First-principles data

| compound | case | method | shortest adsorbate–surface S–Zr distance [angstrom] | shortest adsorbate–surface C–Zr distance [angstrom] | shortest adsorbate–surface O–Zr distance [angstrom] | shortest adsorbate–surface C–O distance [angstrom] | largest change in S-C bond length on adsorption [angstrom] | largest change in C-O bond length on adsorption [angstrom] |
|---|---|---|---|---|---|---|---|---|
| COS adsorbed on bare monoclinic ZrO2(-111) | coverage 0.75 per nm², intact | r²SCAN+rVV10 | 2.73 | 2.69 | 2.23 | 1.32 | 0.153 | 0.104 |